Simulation summary

Within rev-vdW-DF2, Cp adsorbed on Al/Ni-terminated NiAl(110) precovered with 12.8 Al per nm² (0.94 nm² cell) is found to have a net adsorbate charge (Bader partitioning of the electron density) of -0.76 e, an adsorption-induced work function change of -0.25 eV and a highest unscaled harmonic adsorbate frequency ω_max of 3153 cm-1.
CNH2 adsorbed on Mo(321) was studied in rev-vdW-DF2, where its net adsorbate charge (Bader partitioning of the electron density) equals -0.91 e, its change in work function due to adsorption of one adsorbate per 1.11 nm² equals -0.40 eV and its highest unscaled harmonic adsorbate frequency ω_max equals 3388 cm-1.
SiH3 adsorbed on hydroxylated α-cristobalite SiO2(101) with 4.9 single Si–OH groups per nm² (coverage 0.61 per nm², intact) was studied in r²SCAN+rVV10, where its Bader net charge on the adsorbed molecule or its fragments equals 0.02 e, its vacuum-level change caused by the adsorbate equals 0.00 eV and its absolute net spin population of the adsorbate from Hirshfeld analysis equals 0.95 μ_B.
c-CH2CH2CH2CHCH2CH2CHCH/Ru(0001) was studied in rev-vdW-DF2, where its net adsorbate charge (Bader partitioning of the electron density) equals -0.50 e, its change in work function due to adsorption of one adsorbate per 1.02 nm² equals -1.35 eV and its highest unscaled harmonic adsorbate frequency ω_max equals 2977 cm-1.
Within r²SCAN+rVV10, W(CO)6 adsorption on Si(100)-2×1 with a single H on each atom of every dimer (coverage 0.85 per nm², intact) is found to have a Bader net charge on the adsorbed molecule or its fragments of -0.05 e and a vacuum-level change caused by the adsorbate of -0.02 eV.
Within r²SCAN+rVV10, NF3 adsorbed on monolayer MoS2 (freestanding) (coverage 0.72 per nm², intact) is found to have a Bader net charge on the adsorbed molecule or its fragments of -0.02 e and a vacuum-level change caused by the adsorbate of 0.04 eV.
acetylacetone (enol) adsorbed on chlorinated rutile TiO2(110), with 2.6 terminal Cl and 2.6 bridging Cl per nm² (coverage 0.87 per nm², intact) was studied in r²SCAN+rVV10, where its Bader net charge on the adsorbed molecule or its fragments equals 0.12 e and its vacuum-level change caused by the adsorbate equals -1.37 eV.
H2 adsorbed on F-precovered Ir(111) with 13.6 F atoms per nm² (1.03 nm² cell) was studied in rev-vdW-DF2, where its net adsorbate charge (Bader partitioning of the electron density) equals 0.20 e, its adsorption-induced work function change equals -0.20 eV and its highest unscaled harmonic adsorbate frequency ω_max equals 2603 cm-1.
Within r²SCAN+rVV10, Hf(NEtMe)4 adsorbed on W(110), with half a layer of O in threefold hollows (2×1) (coverage 0.59 per nm², intact) (remark: partly dissociated, with a bond stretched by over 18%; at best metastable, as a reacted form is lower in r2SCAN+rVV10) is found to have a Bader net charge on the adsorbed molecule or its fragments of 0.32 e and a work function change upon adsorption of -1.39 eV.
GaMe3 adsorbed on hydroxylated wurtzite ZnO(0001), with 5.6 bridging OH per nm² (coverage 0.92 per nm², intact) was studied in r²SCAN+rVV10 (remark: the slab has an unscreened polarization field; at best metastable, as a reacted form is lower in r2SCAN+rVV10; a bond of the surface opens), where its Bader net charge on the adsorbed molecule or its fragments equals -0.06 e and its vacuum-level change caused by the adsorbate equals 1.31 eV.
Within r²SCAN+rVV10, CH4 on rutile SnO2(110) with a fluorinated surface of 4.7 terminal and 4.7 bridging F per nm² (coverage 0.78 per nm², intact) is found to have a Bader net charge on the adsorbed molecule or its fragments of 0.02 e and a vacuum-level change caused by the adsorbate of -0.09 eV.
adsorbed C atom on Ni(111) was studied in rev-vdW-DF2, where its net adsorbate charge (Bader partitioning of the electron density) equals -0.51 e, its change in work function due to adsorption of one adsorbate per 0.85 nm² equals 0.13 eV and its highest unscaled harmonic adsorbate frequency ω_max equals 562 cm-1.
TiCl4 adsorbed on bare tetragonal W2N(001), of the β-Mo2N type (coverage 0.68 per nm², intact) was studied in r²SCAN+rVV10 (remark: the surface is metastable, as it has a lower form), where its Bader net charge on the adsorbed molecule or its fragments equals -1.01 e and its work function change upon adsorption equals 0.19 eV.
Within rev-vdW-DF2, Al(N(CH3)2)(Me-amd) adsorbed on Al-terminated RuAl(100) (Me-amd: N,N'-dimethylacetamidinate) is found to have a net adsorbate charge (Bader partitioning of the electron density) of -1.13 e, a change in work function due to adsorption of one adsorbate per 1.61 nm² of -0.10 eV and a highest unscaled harmonic adsorbate frequency ω_max of 3004 cm-1.
atomic C adsorbed on Si-terminated CoSi2(111) precovered with 16.1 Si per nm² (1.12 nm² cell) was studied in rev-vdW-DF2 (remark: the surface itself rearranges), where its net adsorbate charge (Bader partitioning of the electron density) equals -2.57 e, its adsorption-induced work function change equals -0.03 eV and its highest unscaled harmonic adsorbate frequency ω_max equals 644 cm-1.
cyclo[CH(SiH)CHCHCHCH] adsorbed on Si-terminated C49-TiSi2(021) (axes a < c < b) was studied in rev-vdW-DF2, where its net adsorbate charge (Bader partitioning of the electron density) equals -0.98 e, its change in work function due to adsorption of one adsorbate per 1.36 nm² equals -0.54 eV and its highest unscaled harmonic adsorbate frequency ω_max equals 3114 cm-1.
Rh(acac)(CO) on Rh(111) (acac: acetylacetonate) was studied in rev-vdW-DF2, where its net adsorbate charge (Bader partitioning of the electron density) equals -0.28 e, its change in work function due to adsorption of one adsorbate per 1.57 nm² equals -0.50 eV and its highest unscaled harmonic adsorbate frequency ω_max equals 3044 cm-1.
Within r²SCAN+rVV10, N2 adsorbed on the clean m-HfO2(-111) surface (coverage 0.76 per nm², intact) is found to have a Bader net charge on the adsorbed molecule or its fragments of 0.00 e and a vacuum-level change caused by the adsorbate of -0.18 eV.
Within r²SCAN+rVV10, HF on clean Ag(111) (coverage 0.87 per nm², intact) is found to have a Bader net charge on the adsorbed molecule or its fragments of -0.06 e and a work function change upon adsorption of 0.27 eV.
RuO4/a-Al2O3 (7.2 F nm⁻²) (coverage 0.90 per nm², intact) was studied in r²SCAN+rVV10 (remark: one small patch, and a learned potential made the glass; the surface is metastable, as it has a lower form), where its Bader net charge on the adsorbed molecule or its fragments equals -0.02 e and its vacuum-level change caused by the adsorbate equals -0.74 eV.
Within r²SCAN+rVV10, SiH2(NHtBu)2 adsorbed on β-Si3N4(0001) with 6.0 NH2 and 6.0 NH per nm² (coverage 0.67 per nm², intact) is found to have a Bader net charge on the adsorbed molecule or its fragments of 0.00 e and a vacuum-level change caused by the adsorbate of 0.26 eV.
Within r²SCAN+rVV10, the SnCl4 adsorption complex on fully NH-terminated TiN(111), the NH sitting in the following N layer positions (coverage 1.08 per nm², intact) (remark: an idealized termination; at best metastable, as a reacted form is lower in r2SCAN+rVV10) is found to have a Bader net charge on the adsorbed molecule or its fragments of -1.45 e and a work function change upon adsorption of 3.60 eV.
Within rev-vdW-DF2, C2 on Ni/Si-terminated NiSi(111) is found to have a net adsorbate charge (Bader partitioning of the electron density) of -2.66 e, a change in work function due to adsorption of one adsorbate per 1.16 nm² of 0.00 eV and a highest unscaled harmonic adsorbate frequency ω_max of 1154 cm-1.
Within r²SCAN+rVV10, SF4 on clean Cu(111) (coverage 1.14 per nm², intact) is found to have a Bader net charge on the adsorbed molecule or its fragments of -0.26 e and a work function change upon adsorption of 0.03 eV.